First-principles data

[r2SCAN with HSE06 band edges] W2B contact on InAs(110) (remark: this method failed its lab check): Schottky barrier Φn = -0.62 eV, Schottky barrier Φp = 0.87 eV
[r2SCAN with hybrid band edges] amorphous Zr0.9Al0.1O1.95 deposited on GaN (remark: a learned potential made the glass; this method failed a lab check: barrier for electrons): electron tunneling barrier = 1.457 eV
[r2SCAN with HSE06 band edges] RhSn2 contact on 3C-SiC(001) (remark: this method failed its lab check): Schottky barrier Φn = 0.86 eV, Schottky barrier Φp = 1.36 eV
[r2SCAN+rVV10 with HSE06 band edges] Ru(0001)/CeO2(110): Schottky barrier Φn = 0.83 eV
[r2SCAN+rVV10 with HSE06 band edges] Fddd TiSi2(001) on P-3m1 HfS2(0001) (remark: this method failed a lab check: a barrier's change between two metals on one substrate): Schottky barrier Φn = 0.23 eV, Schottky barrier Φp = 1.62 eV
[HSE06] La in place of Ni at the interface of NiSi(101) on Si(111), 1.95×10¹⁴ per cm² (remark: another sort of site lies lower; a lone dopant may differ; an idealized interface; the same calculation in r2SCAN failed its lab check): n-type SBH = 0.18 eV, Schottky barrier height to p-type material, φBp = 0.98 eV
[HSE06] Ti→Mo substitution at the TiC(111)∥4H-SiC(000-1) interface, incorporated dose: 3.05x10^14 at/cm2 (remark: the cell has a built-in field; an idealized interface; the same calculation in r2SCAN failed its lab check on Si and Ge): n-type SBH = 0.65 eV, Schottky barrier height to p-type material, φBp = 2.49 eV
[r2SCAN with HSE06 band edges] TiS contact on Si(001) (remark: this method failed its lab check): Schottky barrier Φn = 0.23 eV, Schottky barrier Φp = 0.89 eV
[r2SCAN with HSE06 band edges] GdB2 contact on AlAs(001) (remark: this method failed its lab check; 4f levels left out): Schottky barrier Φn = 1.15 eV, Schottky barrier Φp = 0.85 eV
[HSE06] Ge→P substitution at the NiGe(212)/Ge(001) junction interface, incorporated dose: 1.55x10^14 at/cm2 (remark: an idealized interface; the same calculation in r2SCAN failed its lab check): n-type SBH = 0.59 eV, Schottky barrier height to p-type material, φBp = 0.15 eV
[r2SCAN with HSE06 band edges] Cd contact on 6H-SiC(0001) (remark: this method failed its lab check): Schottky barrier Φn = 1.08 eV, Schottky barrier Φp = 1.83 eV
[r2SCAN+rVV10 with HSE06 band edges] hexagonal Pt2Si3(10-10)/orthorhombic CoAsS(010) stack (remark: this method failed a lab check: a barrier's change between two metals on one substrate): Schottky barrier Φn = 0.63 eV, Schottky barrier Φp = 1.16 eV